HISS predicts that the oxygen vacancy (V_O) close to the interface of ZnO(11-20) with amorphous Al$_{2}$O$_{3}$ (4.2 Å from interface 1 in a-Al$_{2}$O$_{3}$, coordinated by 3 Al) (remark: one site in one model; shallow levels aren't counted; a lower structure may be missing) has an equilibrium defect charge state across the full band gap of ZnO of 2 e.